Calculated properties

Fe2Pt3Ni3 (space group P4mm, no. 99) / PBE / electronic DOS in a window of about ±0.4 eV centered on the Fermi energy: 0.949 states/eV per atom / spin polarization ratio near the Fermi energy: -50.12 % / largest local spin magnetic moment μ_spin: 3.067 μ_B
palladium (Pd), H_i (q = 0), cell size N_atoms = 27 / PBEsol (remark: doubtful) / electronic DOS in a window of about ±0.4 eV centered on the Fermi energy: 1.488 states/eV per atom
TiMoN2 (space group P3m1) / PBE / electronic DOS in a window of about ±0.4 eV centered on the Fermi energy: 0.492 states/eV per atom / spin polarization ratio near the Fermi energy: -4.01 % / largest local spin magnetic moment μ_spin: 0.234 μ_B
Cu3Al (space group P2_1/m, no. 11), V_Cu (q = 0) (next to 5 Al and 7 Cu), cell size N_atoms = 32 / revPBE / electronic DOS in a window of about ±0.4 eV centered on the Fermi energy: 0.285 states/eV per atom
SrCuSb (space group P6_3/mmc, no. 194), V_Cu (q = 0), cell size N_atoms = 24 / PBE+D3(BJ) (remark: doubtful) / electronic DOS in a window of about ±0.4 eV centered on the Fermi energy: 0.149 states/eV per atom
LaMnCoGe (space group R3m) / r2SCAN / electronic DOS in a window of about ±0.4 eV centered on the Fermi energy: 0.587 states/eV per atom / spin polarization ratio near the Fermi energy: 11.89 % / largest local spin magnetic moment μ_spin: 2.860 μ_B
HfZrCN (space group R3m, no. 160), W_Hf, on 1 of 7 sublattice sites / PBE / electronic DOS in a window of about ±0.4 eV centered on the Fermi energy: 0.236 states/eV per atom
Sr2NbTiO6 (space group P4/mmm), neutral O vacancy (next to 1 Nb and 1 Ti), 30-atom cell / LAK / electronic DOS in a window of about ±0.4 eV centered on the Fermi energy: 0.274 states/eV per atom
Mo6GaAl (space group Pm-3) / PBEsol / electronic DOS in a window of about ±0.4 eV centered on the Fermi energy: 0.436 states/eV per atom
La7Sc (space group P-6m2, no. 187) / LDA / electronic DOS in a window of about ±0.4 eV centered on the Fermi energy: 1.827 states/eV per atom
θ-tantalum mononitride (space group P-6m2, no. 187) / PBE / electronic DOS in a window of about ±0.4 eV centered on the Fermi energy: 0.051 states/eV per atom
Sr3NbTi2O9 (space group P4/mmm) / PBEsol / electronic DOS in a window of about ±0.4 eV centered on the Fermi energy: 0.176 states/eV per atom
PdNiGeSi (space group Pmn21) / revTPSS / electronic DOS in a window of about ±0.4 eV centered on the Fermi energy: 0.294 states/eV per atom
SrPbNb2O6 (space group Fm-3m, no. 225), Tl_Pb, on 1 of 4 sublattice sites / rSCAN / electronic DOS in a window of about ±0.4 eV centered on the Fermi energy: 0.287 states/eV per atom
Si2CGe (space group R3m), N substituting for C (site 2 of 2), 1 in 8 / PBEsol / electronic DOS in a window of about ±0.4 eV centered on the Fermi energy: 0.232 states/eV per atom
PdTeSe (space group P3m1, no. 156) / PW91 / electronic DOS in a window of about ±0.4 eV centered on the Fermi energy: 0.425 states/eV per atom
alpha-molybdenum diboride, S_B, on 1 of 16 sublattice sites / LDA / electronic DOS in a window of about ±0.4 eV centered on the Fermi energy: 0.305 states/eV per atom
PdAs2 (space group Pa-3), neutral As vacancy, 24-atom cell / LDA / electronic DOS in a window of about ±0.4 eV centered on the Fermi energy: 0.293 states/eV per atom
YCuAs2 (space group P4/nmm, no. 129), As_i (q = 0), cell size N_atoms = 32 / PBEsol / electronic DOS in a window of about ±0.4 eV centered on the Fermi energy: 0.296 states/eV per atom
TaSiC2 (space group R3m, no. 160), Sb_Si, on 1 of 16 sublattice sites / r2SCAN / electronic DOS in a window of about ±0.4 eV centered on the Fermi energy: 0.297 states/eV per atom
δ′-dititanium nitride, V_N (q = 0), cell size N_atoms = 30 / r2SCAN / electronic DOS in a window of about ±0.4 eV centered on the Fermi energy: 0.557 states/eV per atom
ordered Hf0.8Ti0.2C (space group C2/m, no. 12), Mn_Hf (site 2 of 2), on 1 of 12 sublattice sites / PBEsol / electronic DOS in a window of about ±0.4 eV centered on the Fermi energy: 0.190 states/eV per atom / spin polarization ratio near the Fermi energy: 6.75 % / total magnetic moment per cell: 2.486 μ_B / largest local spin magnetic moment μ_spin: 2.265 μ_B
HfNi2Sb (space group P6_3/mmc, no. 194), Nb_Hf, 25% Nb doping / PBEsol / electronic DOS in a window of about ±0.4 eV centered on the Fermi energy: 0.532 states/eV per atom
Ti5CN4 (space group R-3m, no. 166), Zr_Ti (site 1 of 3), 6.67% Zr doping / PBEsol / electronic DOS in a window of about ±0.4 eV centered on the Fermi energy: 0.367 states/eV per atom
ordered TiGe0.5Si1.5 (space group C222_1, no. 20) / PBE / electronic DOS in a window of about ±0.4 eV centered on the Fermi energy: 0.347 states/eV per atom
HfTaC2 (space group P4/mmm, no. 123) / PBEsol / electronic DOS in a window of about ±0.4 eV centered on the Fermi energy: 0.238 states/eV per atom
TiMoSe4 (space group P-6m2) / GFN1-xTB (tight binding) (remark: doubtful: it relaxed to a cell whose proportions differ from the given one's by over 8%) / electronic DOS in a window of about ±0.4 eV centered on the Fermi energy: 0.602 states/eV per atom
ordered Zr0.5Ti0.5Si2 (space group Amm2, no. 38), V_Si (q = 0) (site 3 of 4), cell size N_atoms = 30 / PBEsol / electronic DOS in a window of about ±0.4 eV centered on the Fermi energy: 0.302 states/eV per atom
Zr2NbMoN4 (space group Pmm2), neutral Mo vacancy, 32-atom cell / PBEsol / electronic DOS in a window of about ±0.4 eV centered on the Fermi energy: 0.388 states/eV per atom
Ti3IrSi4 (space group Pm, no. 6) / LDA / electronic DOS in a window of about ±0.4 eV centered on the Fermi energy: 0.583 states/eV per atom
ordered PtPdGe0.5Si1.5 (space group Pm, no. 6), Ga_Ge, on 1 of 4 sublattice sites / PBE / electronic DOS in a window of about ±0.4 eV centered on the Fermi energy: 0.257 states/eV per atom
ordered Hf0.75Ti0.25N (space group Pm-3m, no. 221), vanadium on the titanium site, on 1 of 4 sublattice sites / PBE / electronic DOS in a window of about ±0.4 eV centered on the Fermi energy: 0.387 states/eV per atom